Computed values

When the reaction CCCHCO* → CHCO* + C2* on Mo(110) is calculated with harmonic transition-state theory on optB88-vdW//rev-vdW-DF2 (remark: the same calculation in rev-vdW-DF2 missed its lab check on barriers), the log10 of the forward rate constant in s⁻¹ (200 °C) is 5.0, the log10 of the forward rate constant in s⁻¹ (300 °C) is 6.5, the log10 of the forward rate constant in s⁻¹ (400 °C) is 7.5 and the log10 of the backward rate constant in s⁻¹ (300 °C, per site at unit coverages) is 0.3.
When the decomposition of surface-bound CH$_2$CHCH$_2$ to surface-bound CH$_2$CHCH and hydrogen adatom on Ru(0001) is calculated with harmonic transition-state theory on rev-vdW-DF2 (remark: this method missed its lab check on barriers), the log10 of the forward rate constant in s⁻¹ (200 °C) is 10.7, the log10 of the forward rate constant in s⁻¹ (300 °C) is 11.1, the log10 of the forward rate constant in s⁻¹ (400 °C) is 11.4 and the log10 of the backward rate constant in s⁻¹ (300 °C, per site at unit coverages) is 7.6.
When the elementary step CCO* + * → CO* + C* on Ir(111) is calculated with harmonic transition-state theory on RPBE//rev-vdW-DF2, the log10 of the forward rate constant in s⁻¹ (200 °C) is 7.1, the log10 of the forward rate constant in s⁻¹ (300 °C) is 8.1, the log10 of the forward rate constant in s⁻¹ (400 °C) is 8.7 and the log10 of the backward rate constant in s⁻¹ (300 °C, per site at unit coverages) is 1.9.
When the reaction RhCp(CO)2* → Rh(cyclo[CCHCHCHCH])(CO)2* + H* on Rh(111) precovered with 10.2 O per nm² (1.57 nm² cell) is calculated with harmonic transition-state theory on RPBE//rev-vdW-DF2 (remark: may be too fast, as any rise to the separated fragments isn't counted; the reactant is unbound in this method, so this means little), the log10 of the forward rate constant in s⁻¹ (200 °C) is -7.0, the log10 of the forward rate constant in s⁻¹ (300 °C) is -3.6 and the log10 of the forward rate constant in s⁻¹ (400 °C) is -1.1.
We ran harmonic transition-state theory on optB88-vdW//rev-vdW-DF2 on H atom transfer from adsorbed CH$_2$CHC to the Al-terminated Al$_3$Ta(110) surface, leaving CHCHC* (remark: the same calculation in rev-vdW-DF2 missed its lab check on barriers) and found that its log10 of the forward rate constant in s⁻¹ (200 °C) is 1.8, its log10 of the forward rate constant in s⁻¹ (300 °C) is 3.7, its log10 of the forward rate constant in s⁻¹ (400 °C) is 5.2 and its log10 of the backward rate constant in s⁻¹ (300 °C, per site at unit coverages) is 5.1.
When decomposition of adsorbed CH$_3$N(CH$_2$)CH$_2$CH$_2$N(CH$_3$)CH$_3$ to adsorbed CH$_3$N(CH$_3$)CH$_2$CH$_2$NCH$_3$ and adsorbed CH$_2$ on Ni/Si-terminated NiSi(111) is calculated with harmonic transition-state theory on rev-vdW-DF2 (remark: this method missed its lab check on barriers), the log10 of the forward rate constant in s⁻¹ (200 °C) is 5.6, the log10 of the forward rate constant in s⁻¹ (300 °C) is 7.0, the log10 of the forward rate constant in s⁻¹ (400 °C) is 8.0 and the log10 of the backward rate constant in s⁻¹ (300 °C, per site at unit coverages) is -2.5.
We ran harmonic transition-state theory on optB88-vdW//rev-vdW-DF2 on the *Ta(NH)F$_4$ + *H → *Ta(NH)F$_3$ + *HF step over N-terminated ε-phase TaN(10$\bar{1}$1) (remark: the same calculation in rev-vdW-DF2 missed its lab check on barriers; only an estimate, as no saddle converged; a reactant or product has no intact minimum) and found that its log10 of the forward rate constant in s⁻¹ (200 °C, per site at unit coverages) is -13.9, its log10 of the forward rate constant in s⁻¹ (300 °C, per site at unit coverages) is -9.0 and its log10 of the forward rate constant in s⁻¹ (400 °C, per site at unit coverages) is -5.6.
We ran harmonic transition-state theory on RPBE//rev-vdW-DF2 on PH$_2$* → PH* + H* on Al/Ni-terminated NiAl(110) and found that its log10 of the forward rate constant in s⁻¹ (200 °C) is 10.5, its log10 of the forward rate constant in s⁻¹ (300 °C) is 11.0, its log10 of the forward rate constant in s⁻¹ (400 °C) is 11.3 and its log10 of the backward rate constant in s⁻¹ (300 °C, per site at unit coverages) is 7.0.